r²SCAN+rVV10 with HSE06 band edges predicts that the K2SnCl6(111)/TaVO5(010) interface has a valence offset (film less substrate) of 0.57 eV and a conduction offset (film less substrate) of 0.77 eV.
HSE06 predicts that F-43m BeTe(110) on I-42d CdSnP2(110), fit 4 (remark: this method missed its lab check) has a valence offset (film less substrate) of -0.02 eV and a conduction offset (film less substrate) of 1.16 eV.